Crystal, Space group, Case, Functional, Result
HgPtTi, "P4/nmm, No. 129", +2.4% shear strain between [100] and [001], optB86b-vdW, N(E) within ~0.2 eV of EF 0.908 states/eV per atom
Tl2PtBr5Cl, I4mm, -, DD-r2SCANH, theoretical minimum direct band gap 2.760 eV
AgS2Sc, "P-421m, No. 113", -, r2SCAN meta-GGA, mean atomic volume 19 Å^3/atom
Se3Te4Zn7, "R3m, No. 160", -, HISS, mean atomic volume 26 Å^3/atom